Calculated properties

r2SCAN run on KAlHfTiO6 (#216) finished: formation energy per atom = -2.41 eV atom⁻¹
GW (G0W0@r²SCAN) run on rock-salt YN, ε_biax = +1.6% in the (110) plane, all other strains zero finished: computed bandgap = 0.82 eV; vs experimental value: unstrained YN (Fm-3m): band gap = 1.5 eV
MACE-MPA-0 (machine-learned potential) run on MgGeAl2In2Se8 (Cm) finished: volume = 25.1 Å3/atom
PBEsol run on AlScGe2O7 (#5) finished: electron effective mass m* = 0.42 m_0
r2SCAN run on SrAu4Sb4 (#87) finished: calculated density = 9.052 g/cm^3, average distance from each atom to its closest neighbor = 2.737 Å, unit cell dimension a = 9.665 Å, c lattice constant = 5.351 Å, mean distance d_avg of the 4 nearest atoms from the Sb site = 2.745 Å
GAM run on Ti3Fe4 (#139), in the unit cell of Mn3Fe4 (remark: doubtful) finished: density of states within about 0.2 eV of the Fermi energy = 0.902 states/eV per atom, DOS spin polarization near E_F = -10.32 %, maximum site-projected spin moment = 1.887 Bohr magnetons
PET-OMAD-S (machine-learned potential) run on ordered W0.75Mo0.25O3 (#107), +2.4% uniaxial strain parallel to [100] finished: volume = 14.1 Å3/atom
SevenNet-0 (machine-learned potential) run on Co3Pt (#187) finished: formation energy per atom = 0.01 eV atom⁻¹